DFT results

Task: estimate the HSE06 result for ordered Mg$_{0.5}$Hg$_{0.5}$S (010) (space group Pna2$_1$) (8.1 Å thick film).
Answer: surface energy 0.4 J/m2

Q: What does r2SCAN+SOC give for Cd substituting for Au in LiAuP$_2$ (space group C2/m) (1 in every 12 substituted) (remark: doubtful: it includes the strain energy of another functional's geometry)?
A: The substitution energy is 0.7 eV.